## chlorinated (-111)-oriented slab of monoclinic HfO₂ with 9.2 × 10¹⁴ chlorine atoms per cm², reaction Hf(PEt3)* + 4 Cl* → Hf vacancy + HfCl4(PEt3)(g) at a top Hf atom (originally bonded to 4 O and 3 Cl), 1.31 nm² surface cell
ωB97M-V//r2SCAN+rVV10 results
remark: not checked against measurements; a state may be metastable; includes the strain of a crowded layer; may include a rearrangement of the surface
desorption energy of the etch product: 2.13 eV

## gaseous TiH2(SH), name: dihydrido(sulfanyl)titanium
ωB97M-V//ωB97X-D3(BJ) results
remark: not checked against measurements
adiabatic ionization energy (the cation is rearranged): 7.13 eV

## amorphous Al₂O₃ on an amorphous InGaZnO₄ substrate, added C atom (bonded to 1 H at 1.09 Å and 3 O at 1.39 to 1.42 Å; 0.6 Å into the amorphous InGaZnO4 from the interface) at C on O's site with added H (charge +3; 0.3 Å into the amorphous InGaZnO4 from the interface) in a stack
HSE06 ΔSCF results
remark: atoms' shifts narrowly missed their lab check; one small model of the interface; includes a wider rearrangement of the stack; atoms move off their sites; a lower structure may be missing
core-level C 1s binding energy (from the valence band maximum of amorphous InGaZnO4, calibrated to one measured line): 286.95 eV

## phosphorus on the indium site near the HfO₂/InP(001) interface (In-terminated InP), 3.6 Å into the InP from interface 1, the upper cation-terminated (001) face of InP against HfO2, at a site bonded to 4 P, Fermi level at the VBM of InP, against black P and tetragonal In
HISS results
remark: one site in one model; includes a wider rearrangement of the stack; its depth differs with its charge; a hybrid's energy for a metal is a doubtful reference; not checked against measurements
formation energy (charge +2): 0.42 eV
formation energy (charge +1): 1.80 eV

## the gas-phase reaction FeCpMe(CO)2 → FeMe(CO)2 + Cp
ωB97M-V//PBE0-D3(BJ) results
remark: not checked against measurements; unsure, as CCSD(T) disagrees; a ground state's spin is unsure
bond dissociation enthalpy at 298 K: 341.8 kJ/mol
Gibbs energy of reaction at 298 K and 1 bar: 264 kJ/mol
Gibbs energy of reaction at 500 K and 1 bar: 213 kJ/mol
Gibbs energy of reaction at 700 K and 1 bar: 162 kJ/mol

## amorphous HfSiO4, one Ne atom
r2SCAN on r2SCAN+rVV10 geometries results
remark: not checked against measurements; a learned potential made the glass
solution energy at the lowest site (from the free gas, negative if bound, median over 5 cells): -0.07 eV

## amorphous InGaZnO4 of low density (5.24 g/cm³), O atom (bonded to 1 In and 3 Zn; 3.15 Å from the defect) at interstitial H (charge -1; as a hydroxyl; nearest metals Zn at 2.4 Å, Ga at 2.6 Å, In at 2.6 Å, In at 2.7 Å and Ga at 2.9 Å)
LAK on r2SCAN geometries results
remark: such values missed their lab check; a learned potential made the glass; metals trap two of the electrons, and in HSE06 such forms are almost never as stable as charge +1
quadrupole coupling C_Q of ¹⁷O: 1.75 MHz

## bixbyite In₂O₃, tantalum in an interstitial position (Taᵢ)
r2SCAN meta-GGA results
remark: a lower state may be missing; the spin is unsure
unpaired electrons (charge +5): 0.0
unpaired electrons (charge +4): 1

## cleavage of HCl* to Cl* + H* on Mo(110) with a preadsorbed C adlayer of areal density 5.3 nm⁻², surface cell area 1.12 nm²
harmonic transition-state theory on rev-vdW-DF2 results
remark: this method missed its lab check on clean surfaces' barriers; the surface itself rearranges; the layer rearranges into a lower form than its reference; the layer has a lower arrangement that the search missed; the saddle is mainly another motion than the bond's breaking
log10 of the backward rate constant in s⁻¹ (300 °C, per site at unit coverages): -8.2

## AlN(0001) with OH and H₂O coadsorbed on first-layer Al at fractional coverages of 0.75 and 0.25, respectively, etch step *Al + *OH + HF(g) + HF(g) → *Al-F + HF(g) + H2O(g) (HF turning OH into H2O, with a second HF as the proton's relay), 1.00 nm² surface cell
r2SCAN+rVV10 results
remark: not checked against measurements; a higher saddle may lie on the way; other bonds change too; the polar slab has an unscreened field; the saddle covers only a later part of the step; the surface is metastable, as it has a lower form
activation barrier (from the adsorbed state): 0.67 eV
transition-state energy (relative to the separated reactants): -1.05 eV
overall barrier (largest rise from any state to a later one, desorption included): 1.37 eV

## the reaction acac* + H2O* → Hacac* + OH* on Ru(10-11), Hacac: acetylacetone (enol), acac: acetylacetonate
harmonic transition-state theory on r2SCAN+rVV10//rev-vdW-DF2 results
remark: the same calculation in rev-vdW-DF2 missed its lab check on barriers; the saddle is mainly another motion than the bond's breaking
log10 of the forward rate constant in s⁻¹ (200 °C, per site at unit coverages): 5.2
log10 of the forward rate constant in s⁻¹ (300 °C, per site at unit coverages): 6.4
log10 of the forward rate constant in s⁻¹ (400 °C, per site at unit coverages): 7.2
log10 of the backward rate constant in s⁻¹ (300 °C, per site at unit coverages): 8.0

## gas-phase dissociative electron attachment e⁻ + SiCl2(NHMe2) → SiCl(NHMe2)⁻ (as loosely held pieces) + Cl
PBE0-D3(BJ)//ωB97X-D3(BJ) results
remark: not checked against measurements
thermochemical threshold energy at 0 K: 3.98 eV